DFT results

B3LYP run on hexagonal gallium(III) nitride, [1-100] axis strained uniaxially by +2.4% finished: calculated smallest direct gap = 3.405 eV; vs experimental value: unstrained GaN (hexagonal, P63mc): band gap 3.4 eV
PBEsol run on WVSiGe [Pmm2] finished: mean density of states in a window of roughly ±0.2 eV centred on EF = 0.672 states/eV per atom, polycrystalline shear modulus in the Voigt-Reuss-Hill approximation = 60.09 GPa, Hill Young's modulus EH = 163.5 GPa, νH = 0.360, vL (polycrystal) = 5.314 km/s, polycrystalline transverse sound velocity = 2.484 km/s
rVV10 run on TiTaCu [P4/nmm], under an applied pressure of 9 GPa finished: volume per atom = 15 Å³/atom
BEEF-vdW run on cubic antiperovskite Ca3GeO finished: wavenumber of the lowest-lying optical phonon at the Brillouin zone centre (negative if imaginary) = 85.91 cm⁻¹
r²SCAN+D3(BJ) run on PdNO2Cl6 [Cmmm], under an applied pressure of 1.5 GPa finished: mean density of states in a window of roughly ±0.2 eV centred on EF = 0.569 states/eV per atom, degree of spin polarisation around EF = -69.54 %, largest local spin magnetic moment μ_spin = 0.137 μ_B
r2SCAN run on Cs2RbBi3Te2SSe3 [P1] finished: static εr = 44
r2SCAN run on Pb2SSe [R-3m] finished: lattice parameter a = 4.296 Å, lattice constant c = 21.04 Å, density ρ = 7.783 g/cm³, mean nearest-neighbor separation = 3.019 Å
PBEsol run on Hg3Cd2Se5 [R3m] finished: wavenumber of the lowest-lying optical phonon at the Brillouin zone centre (negative if imaginary) = 18.15 cm⁻¹
WC run on CaZrN2 [R-3m] finished: volume per atom = 13 Å³/atom
PET-OMat-S (machine-learned potential) run on BaRhCoP2 [I-4m2] finished: polycrystalline shear modulus in the Voigt-Reuss-Hill approximation = 31.65 GPa, Hill Young's modulus EH = 82.93 GPa, stiffness matrix element C11 = 128.8 GPa, stiffness matrix element C12 = 29.60 GPa, stiffness matrix element C13 = 62.45 GPa, stiffness matrix element C33 = 89.67 GPa
HSE06 run on Pd2Au3In3 [P-62m] finished: formation energy from the elements = -0.4 eV atom⁻¹
r2SCAN run on In4BiSb3 [P-43m] finished: lattice parameter a = 6.608 Å, density ρ = 5.949 g/cm³, mean nearest-neighbor separation = 2.855 Å, shortest bond length from Bi to its first coordination sphere = 2.898 Å, maximum first-shell bond length around bismuth = 2.898 Å
HSE06 run on TaNbCu3Al3 [P4mm], under biaxial strain of -3% in the (001) plane finished: mean density of states in a window of roughly ±0.2 eV centred on EF = 0.325 states/eV per atom, strain energy = 21.00 meV atom⁻¹, half-trace of the in-plane stress tensor (compression negative) = -7.991 GPa
PBEsol run on L12 CrPd3, shear strain of +6.75% between the [110] and [001] directions (remark: not the ground state; without LO-TO splitting) finished: highest Γ-point phonon frequency = 255 cm⁻¹
PET-OMat-S+D3(BJ) (machine-learned potential) run on TiSeHI [R3m] finished: formation energy from the elements = -0.9 eV atom⁻¹
DD-r²SCANH run on Ag2N2C2SO [Pm] finished: calculated energy band gap = 4.2 eV